DFT results

Q: What does SevenNet-l3i5 (machine-learned potential) give for tetragonal VPd2Pt in P4/mmm, tetragonal (-2.4% biaxial strain in the (100) plane)?
A: The lowest optical phonon at the zone centre (negative if imaginary) is 60.75 cm⁻¹.

Task: estimate the rVV10 result for trigonal ZrSn2S4Se2 in P3m1, trigonal (at 1 GPa).
Answer: lowest optical phonon at the zone centre (negative if imaginary) 24.92 cm⁻¹

Task: estimate the rVV10 result for bismuthinite (Bi2S3).
Answer: lowest optical phonon at the zone centre (negative if imaginary) 16.66 cm⁻¹

Task: estimate the r²SCAN+rVV10 result for monoclinic Sc3BiSeTe5 in Cm, monoclinic (-1% biaxial strain in the (100) plane).
Answer: lowest optical phonon at the zone centre (negative if imaginary) 45.67 cm⁻¹

Q: What does PET-OMat-S (machine-learned potential) give for tetragonal WPtRu in P4/nmm, tetragonal?
A: The lowest optical phonon at the zone centre (negative if imaginary) is 45.94 cm⁻¹.

Q: What does PET-MAD-S 1.6+D3(BJ) (machine-learned potential) give for orthorhombic LuAt3 in Cmcm, orthorhombic?
A: The lowest optical phonon at the zone centre (negative if imaginary) is 28.27 cm⁻¹.

Task: estimate the r2SCAN meta-GGA result for tetragonal Al2BP3 in I-4m2, tetragonal (+6.75% shear strain between [001] and [110]).
Answer: lowest optical phonon at the zone centre (negative if imaginary) 135.0 cm⁻¹, mean lattice thermal conductivity at 300 K 40.12 W/(m K), lattice thermal conductivity across the c axis at 300 K 42.48 W/(m K) and mean lattice thermal conductivity at 300 K with a single isotope of each element 40.44 W/(m K)

Task: estimate the HSE06 hybrid DFT result for monoclinic Cs2K2Cd4AsP3 in Cm, monoclinic (at 1 GPa).
Answer: lowest optical phonon at the zone centre (negative if imaginary) 44.40 cm⁻¹

Task: estimate the MACE-MPA-0 (machine-learned potential) result for orthorhombic MgZr3N in Pmmm, orthorhombic (at 8 GPa).
Answer: lowest optical phonon at the zone centre (negative if imaginary) 112.1 cm⁻¹

Task: estimate the HSE06 hybrid DFT result for SrNiMn2 in R3m (remark: not the ground state).
Answer: lowest optical phonon at the zone centre (negative if imaginary) 71.19 cm⁻¹

Task: estimate the PET-MAD-S 1.6 (machine-learned potential) result for trigonal InAl2AsP2 in P3m1, trigonal.
Answer: lowest optical phonon at the zone centre (negative if imaginary) 57.01 cm⁻¹

Task: estimate the MACE-MPA-0 (machine-learned potential) result for hexagonal NaRbTe in P-62m, hexagonal.
Answer: lowest optical phonon at the zone centre (negative if imaginary) -82.09 cm⁻¹

Task: estimate the DFT (PBEsol) result for tetragonal Ti3NbRu4 in P4/mmm, tetragonal.
Answer: lowest optical phonon at the zone centre (negative if imaginary) 81.56 cm⁻¹

Task: estimate the r2SCAN meta-GGA result for cubic Rb2AgRhF6 in Fm-3m, cubic.
Answer: lowest optical phonon at the zone centre (negative if imaginary) 23.34 cm⁻¹, mean electronic relative permittivity 3.147, long-wavelength refractive index (mean over directions) 1.774 and birefringence (extraordinary less ordinary index) 0.000

Q: What does HSE06 hybrid DFT give for rhombohedral BaIrNiCu in R3m, rhombohedral (+0.8% biaxial strain in the (0001) plane)?
A: The lowest optical phonon at the zone centre (negative if imaginary) is 44.07 cm⁻¹.

Q: What does DFT (PBEsol) give for Ta4NiIr7 in C2/m (+2% biaxial strain in the (001) plane)?
A: The lowest optical phonon at the zone centre (negative if imaginary) is 60.26 cm⁻¹.

Q: What does r2SCAN meta-GGA give for orthorhombic Li2H4O2BrI in Pmm2, orthorhombic?
A: The lowest optical phonon at the zone centre (negative if imaginary) is 35.42 cm⁻¹, the mean electronic relative permittivity is 2.981 and the long-wavelength refractive index (mean over directions) is 1.727.

Task: estimate the optB88-vdW result for KTlO2 in R-3m.
Answer: lowest optical phonon at the zone centre (negative if imaginary) 105.8 cm⁻¹

Q: What does DFT (PBEsol) give for Fr2BaSrF6 in Fm-3m (-1% biaxial strain in the (111) plane)?
A: The lowest optical phonon at the zone centre (negative if imaginary) is -73.96 cm⁻¹.

Q: What does HISS give for rhombohedral BaSrTe2O6 in R-3, rhombohedral?
A: The lowest optical phonon at the zone centre (negative if imaginary) is 67.67 cm⁻¹.

Task: estimate the DFT (PBEsol) result for monoclinic TiCr5 in C2/m, monoclinic.
Answer: lowest optical phonon at the zone centre (negative if imaginary) 216.2 cm⁻¹

Task: estimate the SevenNet-0 (machine-learned potential) result for Ga7AlN5As3 in P3m1.
Answer: lowest optical phonon at the zone centre (negative if imaginary) 57.81 cm⁻¹

Task: estimate the PET-OMat-S (machine-learned potential) result for TaW3Mo4 in Pmmm (-1.5% biaxial strain in the (100) plane).
Answer: lowest optical phonon at the zone centre (negative if imaginary) 100.3 cm⁻¹

Q: What does SevenNet-l3i5 (machine-learned potential) give for hexagonal YCu2Zn3 in P6/mmm, hexagonal?
A: The lowest optical phonon at the zone centre (negative if imaginary) is 57.34 cm⁻¹.